DFT results

Q: What does rev-vdW-DF2 give for the band of the Si-N stretch of NH2 bonded to Hf and Si (4 modes per cell) at the reacting site after the step N-H* + HfCl4 → N-HfCl3* + HCl on β-Si3N4(0001) with 6.0 NH2 and 6.0 NH per nm² (1.5 nm² cell) (remark: the product may have lower forms)?
A: The mean length of the stretching bonds is 1.770 Å.

Q: What does r²SCAN+rVV10 give for the band of the O-H stretch of hydrogen-bonded OH bonded to three Al (the lower in wavenumber of 2 such; one mode per cell) at the reacting site after the step O-H* + HfCl4 → O-HfCl3* + HCl on (1-102)-oriented α-Al2O3 with a hydroxylated surface (4.1 terminal and 4.1 bridging OH sites/nm²) (cell area 1.2 nm²) (remark: the product may have lower forms)?
A: The mean length of the stretching bonds is 1.022 Å, the Cartesian force constant between the bond's two atoms (along the bond) is 26.0 eV/Å² and the hydrogen-bond length from H to O is 1.61 Å.